Calculations on SnS$_{2}$O$_{6}$F$_{2}$ (P2$_{1}$/c) with r2SCAN+rVV10 yield a bulk modulus B of 20 GPa.

With r²SCAN, we obtain for EuCu (Pm-3m) a bare Drude plasma energy of 4.98 eV, a lowest plasmon excitation energy of 10.19 eV, a solar-weighted absorptance of an optically thick sample of 45 %, a visible light transmittance of a 10 nm film of 37 % and a mean imaginary part of the interband dielectric function from 800 to 2500 nm of 18.